Within HSE06, a regular Al-O bond near the interface of Al2O3 on As-terminated In0.5Ga0.5As(001) (1.0 Å into the amorphous Al2O3 from interface 1, the upper As-terminated (001) face of In0.5Ga0.5As against Al2O3, total charge 0, reaction: Al-O + NH3 → Al-NH2 + H-O) (remark: one path at one site in one model; the bonds that change differ from those named; an end point may not be fully relaxed; not checked against measurements) is found to have an energy of the initial state relative to the neutral site alone and NH3 in the gas of -0.35 eV and an energy of the transition state relative to the neutral site alone and NH3 in the gas of 2.50 eV.